film of tantalum disilicide on SiGe (110) | DFT-r2SCAN | interface energy 1.61 J/m²
calcium hydroxide/molybdenum disulfide bilayer | r²SCAN+rVV10 with HSE06 band edges | electron barrier from the lower sheet into the upper 3.14 eV
cubic Pd<sub>3</sub>Sn (110) on top of Heusler Co<sub>2</sub>FeGa (110) | r²SCAN+rVV10 | work of separation 3.50 J/m² | shortest distance across 2.50 Å | contact potential -0.407 eV
orthorhombic ZrPtGe (001) on top of fcc copper (111) | r²SCAN+rVV10 | work of separation 3.10 J/m² | shortest distance across 2.42 Å | contact potential -0.383 eV
Fm-3m SrF2(110) on F-43m CdS(110) | r²SCAN+rVV10 | work of separation 0.727 J/m² | shortest distance across 2.30 Å | interface dipole -1.64 eV
orthorhombic phosphorus (010) on top of trigonal beryllium fluoride (10-11) | r²SCAN+rVV10 | work of separation 0.219 J/m² | shortest distance across 2.81 Å | interface dipole -0.419 eV
L1₀-ordered AgAu | DFT-r2SCAN | strain at the best match to diamond(001) that keeps its symmetry 12.8 % | smallest cell that fits diamond(001) within 2% 82 Å² | strain at the best simple match to diamond(001) that keeps its symmetry 12.8 % | strain at the best simple match to diamond(001) 12.8 %
orthorhombic lanthanum gallate (100)/cubic germanium (110) heterointerface | r²SCAN+rVV10 with HSE06 band edges | valence offset (film less substrate) -4.72 eV | conduction offset (film less substrate) 0.117 eV